DFT results

KTiNbO5 (space group Pnma) | r2SCAN+rVV10 | incompressibility: 81 GPa